Computed values

compound & symmetry & method & formation energy [eV per atom] \\
\hline
ZrTiCu2GeSi & No. 107 & r²SCAN & -0.57 \\
AlSbO4 & Pnc2 & r²SCAN+rVV10 & -2.35 \\
W3Sb2O12 & No. 173 & r²SCAN+U+rVV10 & -1.96 \\
CuP2O6 & C2/c & r²SCAN & -1.94 \\
Zr3Re10N20 & Pnnm & r²SCAN & -0.51 \\
Cs2TcO3F3 & No. 186 & r²SCAN+rVV10 & -2.39 \\
Ca8W7TeO32 & P-4 & r²SCAN & -2.75 \\
Sc4Hf4SnC6 & No. 10 & GGA-PBEsol & -0.81 \\
Cd4ZnS5 & No. 156 & r²SCAN+rVV10 & -0.80 \\
CsLiCdSe2 & I-4m2 & r²SCAN+rVV10 & -1.25 \\
W7Se2S28 & P1 & HSE06+D3 & -0.47 \\
LiBeN & No. 64 & r²SCAN & -0.92 \\
BaAgP & No. 194 & r²SCAN+rVV10 & -0.89 \\
Pr4Ni25 & P63/mmc & r²SCAN & -0.14 \\
NiPtSi2 & No. 11 & r²SCAN & -0.59 \\
LaCuO3 & No. 167 & r²SCAN+U & -2.27 \\
YSb3Te6 & No. 11 & r²SCAN+rVV10 & -0.48 \\
scandium vanadate & No. 2 & r²SCAN+rVV10 & -3.17 \\
Y2MgAl & No. 225 & r²SCAN & -0.32 \\
TlS2 & I4/mcm & r²SCAN+rVV10 & -0.20 \\
Mg5Cd3GaSe9 & P1 & HSEsol & -1.04 \\
Y9Mg17 & No. 65 & r²SCAN & -0.09 \\
PaV2Si2C & No. 139 & r²SCAN & -0.35 \\
HfCu2As2 & P-3m1 & r²SCAN & -0.49 \\